Simulation summary

## low-density a-InGaZnO4 (ρ = 4.75 g/cm³), O atom (bonded to 2 In and 2 Zn; 3.95 Å from the defect) at an O vacancy (charge 0; the missing O was bonded to 2 Ga and 1 Zn; nearest metals Ga at 2.1 Å, Ga at 2.4 Å, Zn at 2.6 Å, In at 3.6 Å and In at 3.6 Å)
DFT-r2SCAN results
remark: such values missed their lab check; a learned potential made the glass
C_Q (e²qQ/h) of ¹⁷O: 1.98 MHz
EFG asymmetry parameter η: 0.43